{"compound": "free-standing (110) slab of monoclinic (P21/c) HfO2 with 16 cation layers", "system": "bare surfaces", "method": "one-shot HSE06 on r²SCAN+rVV10 orbitals and geometries", "remark": "not checked against measurements; the k-mesh can miss a band edge", "bulk-referenced electron affinity (average of the two surfaces) [eV]": 1.19}
{"compound": "t-Hf0.5Zr0.5O2 (112) slab in vacuum (P42/nmc, 8 cation layers)", "system": "indices for lattice parameters 3.6, 3.6 and 5.2 Å, cation planes alternately Hf and Zr, ε_biaxial = +3%, pristine surfaces", "method": "r²SCAN+rVV10", "remark": "not checked against measurements; it may have no barrier to the lower form; only metastable; the k-mesh can miss a band edge", "bulk-referenced electron affinity (average of the two surfaces) [eV]": 2.40}
{"compound": "a free-standing (101) film of 8 cation layers cut from polar orthorhombic (Pca21) ZrO2", "system": "polar axis c, with 3 × (O added as a peroxide) on each face per 37 Å² cell", "method": "r²SCAN+rVV10", "remark": "not checked against measurements; the k-mesh can miss a band edge", "EA (bulk band edge, positive polar face) [eV]": 2.69, "bulk-based EA of the negatively polarized surface [eV]": 4.64}